Computed values

r2SCAN+rVV10 predicts that Ag2Hg5GeS8 (Cm) has an E_f of -0.20 eV per atom.

DFT (r2SCAN) predicts that orthorhombic KGeH₃ (#62) has a mass density of 2.28 g/cc, a ΔE vs. competing phases of -31 meV/atom and a cohesive energy (E_coh) of 2.53 eV per atom.